Simulation summary

SnCdS₂ (R3m) (-0.75% strain applied along the [11̄00] axis) was studied in PBE+D3(BJ) (remark: doubtful), where its static εr equals 13.5.